DFT results

Compound & Space group & System & Functional & Remark & Result \\
\hline
3C-SiC & F-43m & vacancy of Si, 3C polytype, charge -1, spin 3/2, about Td symmetry, nucleus: Si with 4 C at 1.83 to 1.91 Å, 1.83 Å from the atom with the most spin, mean of 12 alike & DD-PBE0 on HSE06 geometries & - & N↑ − N↓ in the atom's Voronoi cell 0.009 electrons \\
diamond cubic Si & Fd-3m & interstitial W, charge +1, spin 1/2, about C3v symmetry, nucleus: Si with 4 Si at 2.34 to 2.47 Å and 1 W at 2.44 Å, 2.44 Å from the atom with the most spin, mean of 3 alike & DD-PBE0 on HSE06 geometries & sensitive to the k-mesh & N↑ − N↓ in the atom's Voronoi cell 0.026 electrons \\
beta-trisilicon tetranitride & - & phosphorus–phosphorus defect pair (P_Si–P_Si), charge -1, spin 1/2, about C1 symmetry, nucleus: Si with 4 N at 1.72 to 1.74 Å, 2.59 Å from the atom with the most spin & DD-PBE0 on HSE06 geometries & this charge is never the stable one & N↑ − N↓ in the atom's Voronoi cell 0.042 electrons \\
baddeleyite-type hafnium dioxide & - & hydrogen–nitrogen defect pair (H_i–N_O), charge -1, spin 1/2, on the O site with 3 Hf at a mean 2.08 Å, about C1 symmetry, nucleus: Hf with 7 O at 2.05 to 2.26 Å, 5.71 Å from the atom with the most spin & HSE06 hybrid DFT & this charge is never the stable one & N↑ − N↓ in the atom's Voronoi cell 0.011 electrons; local s-channel spin population (PAW-sphere projection) 0.001 electrons; integrated d spin density inside the atomic PAW sphere 0.010 electrons \\
indium gallium zinc oxide & P2/m & vacancy–hafnium defect pair (Va_In–Hf_In), Ga and Zn ordered in rows, charge -1, spin 1/2, on the In site with 6 O at a mean 2.19 Å and the In site with 6 O at a mean 2.19 Å, about C1 symmetry, nucleus: Hf with 6 O at 1.96 to 2.25 Å, part of the defect, 5.24 Å from the atom with the most spin & PBEsol on HSE06 geometries & - & N↑ − N↓ in the atom's Voronoi cell 0.000 electrons \\
rutile titanium(IV) oxide & - & hydrogen–hydrogen defect pair (H_i–H_i), charge 0, spin 1, about C1 symmetry, nucleus: Ti with 6 O at 1.98 to 2.04 Å, with the most spin & DD-PBE0 on HSE06 geometries & - & N↑ − N↓ in the atom's Voronoi cell 0.607 electrons \\
α-quartz SiO2 & P3221 & Sn on Si's site next to interstitial O, charge +1, spin 1/2, about C1 symmetry, nucleus: Si with 4 O at 1.58 to 1.74 Å, 2.32 Å from the atom with the most spin & PBEsol on HSE06 geometries & - & N↑ − N↓ in the atom's Voronoi cell 0.002 electrons \\
zinc-blende Si0.5Ge0.5 & - & vacant silicon site (Va_Si), an ordered alloy, charge +1, spin 1/2, about C3v symmetry, nucleus: Si with 4 Ge at 2.40 to 2.41 Å, 2.41 Å from the atom with the most spin, mean of 3 alike & HSE06 hybrid DFT & sensitive to the k-mesh & N↑ − N↓ in the atom's Voronoi cell 0.043 electrons; local s-channel spin population (PAW-sphere projection) 0.001 electrons; Np↑ − Np↓ in the atom's PAW sphere 0.010 electrons; integrated d spin density inside the atomic PAW sphere 0.003 electrons \\
hexagonal lanthanum(III) oxide & - & vacancy–nitrogen defect pair (Va_La–N_O), charge +1, spin 1/2, on the O site with 4 La at a mean 2.39 Å, about C1 symmetry, nucleus: La with 7 O at 2.36 to 2.67 Å, 3.93 Å from the atom with the most spin & HSE06 hybrid DFT & - & N↑ − N↓ in the atom's Voronoi cell 0.005 electrons; integrated d spin density inside the atomic PAW sphere 0.002 electrons; f-projected spin magnetization within the atom's PAW sphere 0.001 electrons \\